With HSE06, we obtain for Rb2CdO2 [Ibam, No. 72] a heat of formation of -1.04 eV/atom.

In experiments on ZnO (zincite, P63mc), the formation enthalpy is -1.805 eV/atom (298 K). With N12, we obtain for ZnO [I4/m] (remark: doubtful: it includes the strain energy of another functional's geometry) a heat of formation of -1.38 eV/atom.

Calculations on YPd2Si2 [I4/mmm, No. 139] with PBEsol yield a heat of formation of -1.02 eV/atom.

Calculations on In5NP3As [R3m, No. 160] with r2SCAN yield a heat of formation of -0.19 eV/atom.

Calculations on Ba2ZnO2Br2 [C2/m, No. 12] with PBEsol yield a heat of formation of -2.26 eV/atom.

With PBEsol, we obtain for Cs2K2Mg4SbAs3 [I4mm, No. 107] a heat of formation of -0.64 eV/atom.

With HSE06, we obtain for Sc2AgSn [Fm-3m, No. 225] (remark: doubtful: it includes the strain energy of another functional's geometry) a heat of formation of -0.51 eV/atom.

Calculations on MgTiNiCu [F-43m, No. 216] with PBEsol yield a heat of formation of -0.17 eV/atom.

With r2SCAN, we obtain for Pt8PdAu3 [C2/m, No. 12] a heat of formation of 0.03 eV/atom.

With MACE-MPA-0 (machine-learned potential), we obtain for CdHg2BeTe4 [I-4] a heat of formation of -0.29 eV/atom.

Calculations on LaPdAsF [P4/nmm, No. 129] with r2SCAN yield a heat of formation of -2.19 eV/atom.

Calculations on Ti3S4Se2 [P3m1, No. 156] with SOGGA11 (remark: doubtful: it includes the strain energy of another functional's geometry) yield a heat of formation of -1.17 eV/atom.

With r2SCAN, we obtain for RuMoSi4C6 [P3m1, No. 156] a heat of formation of 0.05 eV/atom.

Calculations on Ba4Zn2Bi3P [Cm] with rSCAN (remark: doubtful: it includes the strain energy of another functional's geometry) yield a heat of formation of -0.92 eV/atom.

With LDA, we obtain for HfZrSe4 [C2/m] (remark: doubtful: it includes the strain energy of another functional's geometry) a heat of formation of -1.32 eV/atom.

With LAK, we obtain for CuGa2Te4 [P-42m] (remark: doubtful: it includes the strain energy of another functional's geometry) a heat of formation of -0.30 eV/atom.